Compound & Symmetry & Method & Spin-spiral stabilization energy relative to the most stable collinear configuration [meV per magnetic atom] & Spin-spiral turn angle between the closest neighbors that turn, measured from collinear alignment [°] & Magnitude of the spin-spiral wave vector q [° per nm] \\
\hline
MnIr3 & P6_3/mmc & r2SCAN meta-GGA & 0.0 & 0.00 & 0 \\